DFT results

We ran BLYP on Bi<sub>3</sub>Ir<sub>4</sub>SbSe<sub>4</sub> (space group R3, rhombohedral) (remark: doubtful: it includes the strain energy of another functional's geometry) and found that its mixing enthalpy with respect to P213 IrBiSe and P213 IrSbSe is 3.955 meV atom⁻¹.
We ran DFT (PBEsol) on S substituting for As (next to 4 Ti) in Ba2Ti2Fe2As4O (space group Fmmm) (1 in 12) and found that its substitutional energy is -1.16 eV.
We ran DFT (PBEsol) on the (110) surface of NbMnRuIr (space group F-43m) (4.4 Å film) and found that its work function is 4.55 eV.
We ran r2SCAN meta-GGA on the (11-20) surface plane of PtNiF<sub>2</sub> (platinum nickel fluoride) (space group R-3m, rhombohedral) (8.4 Å thick layer) (remark: doubtful) and found that its DOS near E<sub>F</sub> (about ±0.2 eV) is 0.332 states/eV per atom and its spin polarization near the Fermi level is -76.27 %.
When a neutral C vacancy (next to 6 Nb) in VNbCSn (space group P-3m1) (32-atom cell, from the pure elements) is calculated with PET-OMat-S (machine-learned potential), the energy of formation is 2.06 eV.
We ran r2SCAN+SOC on the (0 1 0) surface plane of Lu-Pt compound Lu<sub>2</sub>Pt (space group Pnma, orthorhombic) (9.2 Å thick layer) and found that its DOS near E<sub>F</sub> (about ±0.2 eV) is 0.809 states/eV per atom.
We ran HSE06+D3(BJ) on arsenic on the selenium site (AsSe) (next to 1 Ti and 2 Zr) in ordered Zr<sub>0.5</sub>Ti<sub>0.5</sub>Se<sub>2</sub> (space group P2/m, monoclinic) (substituted fraction x = 1/16) (remark: doubtful: it includes the strain energy of another functional's geometry) and found that its substitutional energy is 2.09 eV.
We ran r2SCAN meta-GGA on a film, in (001) orientation, of Ba-Ca-Sn compound BaCaSn (thickness ~10 Å, Pd replacing the outermost Ba atoms) and found that its work function is 3.37 eV.
When yttrium on the strontium site (YSr) in SrAg<sub>2</sub>Si<sub>2</sub> (strontium silver silicide) (space group I4/mmm, tetragonal) (substituted fraction x = 1/5) is calculated with r2SCAN meta-GGA, the lattice constant a is 4.332 Å, the lattice parameter c is 10.55 Å, the average distance from the dopant site to its 16 nearest neighbors is 3.315 Å and the ΔV/V (per-atom volumes) is -1.930 %.
When silver on the copper site (AgCu) (site 1 of 3) in Ca-Cu-Al compound Ca<sub>4</sub>Cu<sub>3</sub>Al (space group Pmm2, orthorhombic) (substituted fraction x = 1/12) is calculated with DFT (PBEsol), the substitutional energy is -0.39 eV.
We ran DFT (PBEsol) on the (0 0 1) surface plane of MnGaGe (manganese gallium germanide) (space group I4/mmm, tetragonal) (5.7 Å thick layer) and found that its work function is 4.77 eV.
When TiTa<sub>5</sub>Al<sub>2</sub>C<sub>4</sub> (titanium tantalum aluminum carbide) (space group P-3m1, trigonal) is calculated with DFT-LDA (remark: doubtful: it includes the strain energy of another functional's geometry), the formation enthalpy is -0.68 eV per atom.
We ran r2SCAN+SOC on As substituting for Si (site 3 of 3) in Ti13Si3 (space group Pmm2) (1 in 6) and found that its DOS near E<sub>F</sub> (about ±0.4 eV) is 1.019 states/eV per atom.
When Sb substituting for As (next to 1 As and 3 Re) in Re3As7 (space group Im-3m) (1 in 28) is calculated with OFR2 (remark: doubtful: it includes the strain energy of another functional's geometry), the substitutional energy is 0.46 eV.
When cadmium on the gallium site (CdGa) (site 7 of 7) in AlAs<sub>3</sub>Ga<sub>7</sub>N<sub>5</sub> (space group P1, triclinic) (substituted fraction x = 1/14) is calculated with SCAN+rVV10, the DOS near E<sub>F</sub> (about ±0.4 eV) is 0.070 states/eV per atom.
We ran HSE06 hybrid DFT on CaPtCuGa2 (space group I-4m2) and found that its computed energy gap is 0.00 eV.
We ran HSE06 hybrid DFT on InGa3Al4As8 (space group C2) and found that its mean atomic volume is 23.5 Å^3/atom.
When a neutral platinum-site vacancy (VPt) in Fe-Co-Pt compound FeCo<sub>3</sub>Pt<sub>4</sub> (space group I4/mmm, tetragonal) (32-atom cell, μ<sub>i</sub> = μ<sub>i</sub>(pure element)) is calculated with MACE-MPA-0 (machine-learned potential), the energy of formation is 2.02 eV.
When the (1 1 0) surface plane of Zr-Ru-Rh-Ga compound ZrRuRhGa (space group F-43m, cubic) (8.8 Å thick layer) is calculated with r2SCAN meta-GGA, the computed energy gap is 0.00 eV.
We ran HSE06 hybrid DFT on titanium on the hafnium site (TiHf) in ordered Hf<sub>0.25</sub>Zr<sub>0.75</sub>N (space group P-6m2, hexagonal) (substituted fraction x = 1/4) and found that its DOS near E<sub>F</sub> (about ±0.4 eV) is 0.211 states/eV per atom.
We ran WC on the Hf-Ru-Zn compound HfRu<sub>6</sub>Zn (space group P-6m2, hexagonal) and found that its DOS near E<sub>F</sub> (about ±0.4 eV) is 1.148 states/eV per atom.
We ran r2SCAN+SOC on neutral interstitial hydrogen (H<sub>i</sub>) in Ta-Cu-Zn compound TaCu<sub>3</sub>Zn<sub>2</sub> (space group P4/mmm, tetragonal) (24-atom cell, μ<sub>i</sub> = μ<sub>i</sub>(pure element)) (remark: doubtful) and found that its energy of formation is -0.11 eV.
When the (110) surface of K2NiF6 (space group Fm-3m) (11.4 Å film) is calculated with MS1, the valence band maximum below the vacuum level is 8.63 eV.
When a 2D slab of Hf<sub>3</sub>S<sub>2</sub>SeTe<sub>3</sub> (space group P31m, trigonal) (1-layer slab) is calculated with r2SCAN+D3(BJ), the formation enthalpy is -1.28 eV per atom.